DFT results

At the HSE level, Pd₂Al (I4/mmm) (on the lattice of AlAu2) shows a N(E) within ~0.2 eV of E_F of 0.339 states/eV per atom and a ⟨v_F⟩ of 9.021 10⁵ m/s.
At the r²SCAN level, VW₂Ti₃ (P4/mmm) (remark: not the ground state; doubtful) shows a N(E) within ~0.2 eV of E_F of 1.795 states/eV per atom.
According to WC, AuSc₂Ga (Fm-3m) has a N(E) within ~0.2 eV of E_F of 0.871 states/eV per atom.
At the GGA-PBEsol level, B2 CuPd (at 4 GPa) shows a N(E) within ~0.2 eV of E_F of 0.983 states/eV per atom and a ⟨v_F⟩ of 3.114 10⁵ m/s.
According to r²SCAN, epsilon-Ag3Sn (Pmmn) (-1.5% uniaxial strain along [010]) (remark: doubtful) has a N(E) within ~0.2 eV of E_F of 0.254 states/eV per atom.
At the LDA level, Ti₂NbSe₆ (R-3) shows a N(E) within ~0.2 eV of E_F of 0.519 states/eV per atom.
At the HSE12 level, Sc₂SeTe (R-3m) shows a N(E) within ~0.2 eV of E_F of 0.380 states/eV per atom and a ⟨v_F⟩ of 4.155 10⁵ m/s.
At the GGA-PBEsol level, NiRhYLa (Amm2) shows a N(E) within ~0.2 eV of E_F of 0.640 states/eV per atom, a ⟨v_F⟩ of 4.090 10⁵ m/s, a Hill shear modulus of 20.84 GPa, a modulus of elasticity (Hill average) of 57.65 GPa, a direction-averaged ω_p of 4.045 eV and a directionally averaged resistivity–mean free path product of 13.90 10⁻¹⁶ Ω m².